VMo3N4 (space group P-3m1) | LAK | theoretical bandgap: 0.00 eV
NbMoSSe₃ (space group P3m1), -0.5% biaxial strain in the (0001) plane | LDA | average DOS within approximately ±0.2 eV of the Fermi level: 0.449 states/eV per atom